When BaSn (P6$_{3}$/mmc, hexagonal) is calculated with SCAN (remark: doubtful: it includes the strain energy of another functional's geometry), the energy of formation is -0.60 eV per atom.

We ran r2SCAN on Cd$_{3}$MgS$_{2}$Se$_{2}$ (R$\bar{3}$m, rhombohedral) (remark: doubtful: it includes the strain energy of another functional's geometry) and found that its energy of formation is -0.87 eV per atom.

When TaWIr$_{6}$ (P$\bar{6}$m2, hexagonal) is calculated with optB88-vdW (remark: doubtful: it includes the strain energy of another functional's geometry), the energy of formation is -0.53 eV per atom.

When Pb3Se2Te (P31m) is calculated with N12, the energy of formation is -0.32 eV per atom.

When SrCaNI (P$\bar{3}$m1, trigonal) is calculated with PET-OMat-S (machine-learned potential), the energy of formation is -1.20 eV per atom.

We ran r2SCAN on Rb3Na3Cd6AsP5 (P31m) and found that its energy of formation is -0.44 eV per atom.

We ran r2SCAN on Cu$_{7}$Co (I4/mmm, tetragonal) (remark: doubtful: it includes the strain energy of another functional's geometry) and found that its energy of formation is 0.07 eV per atom.

When MnFe$_{2}$In$_{3}$ (P4/mmm, tetragonal) is calculated with HSE06 (remark: not the ground state; doubtful: it includes the strain energy of another functional's geometry), the energy of formation is 0.23 eV per atom.

When Cu2ZnSiS2Se2 (Fmm2) is calculated with HSE06, the energy of formation is -0.61 eV per atom.

When La$_{2}$CoIr$_{3}$B$_{4}$C$_{2}$ (P4$_{2}$/nnm, tetragonal) is calculated with BEEF-vdW (remark: doubtful: it includes the strain energy of another functional's geometry), the energy of formation is -0.53 eV per atom.

We ran revTPSS on MnCo$_{2}$Al$_{3}$ (I4/mmm, tetragonal) (remark: doubtful: it includes the strain energy of another functional's geometry) and found that its energy of formation is -0.44 eV per atom.

We ran PBEsol on PbHg$_{2}$S$_{3}$ (Cc, monoclinic) and found that its energy of formation is -0.21 eV per atom.

We ran SevenNet-0 (machine-learned potential) on Al7N2P2As3 (Cm) and found that its energy of formation is -0.58 eV per atom.

When Hf3Pd4Si4 (Immm) is calculated with MACE-MPA-0 (machine-learned potential), the energy of formation is -0.83 eV per atom.

We ran PBEsol+D3(BJ) on Ba$_{2}$CaS$_{3}$ (P$\bar{3}$m1, trigonal) and found that its energy of formation is -2.48 eV per atom.

When YNi2Sb (P63/mmc) is calculated with MS0, the energy of formation is -0.63 eV per atom.

When Ba$_{2}$Ni$_{3}$O$_{8}$ (C2/m, monoclinic) is calculated with PBEsol, the energy of formation is -1.44 eV per atom.

In the lab, AuCu3 (L12, Pm-3m) shows a formation enthalpy of -26.8 kJ/mol. When AuCu$_{3}$ (Pmm2, orthorhombic) is calculated with PBEsol, the energy of formation is 0.00 eV per atom.

We ran r²SCAN-L on Na2ThF6 (Immm) and found that its energy of formation is -3.69 eV per atom.

We ran r2SCAN on Ni$_{8}$PdAu$_{3}$ (P$\bar{6}$m2, hexagonal) and found that its energy of formation is 0.22 eV per atom.

When ZnGa2SeTe3 (C2) is calculated with r2SCAN, the energy of formation is -0.53 eV per atom.

When MgLiCuSiSTe$_{3}$ (P1, triclinic) is calculated with SevenNet-0 (machine-learned potential), the energy of formation is -0.58 eV per atom.

We ran PET-MAD-S 1.6 (machine-learned potential) on VMoP$_{2}$ (P3m1, trigonal) and found that its energy of formation is -0.79 eV per atom.

We ran PBEsol on Hf$_{3}$Ga$_{2}$ (P4/mbm, tetragonal) and found that its energy of formation is -0.47 eV per atom.